Simulation summary

## Cs2Ag2SeTe (space group P4mm)
PBEsol results
remark: doubtful
average high-frequency dielectric constant: 7.146
isotropically averaged refractive index n(λ → ∞): 2.673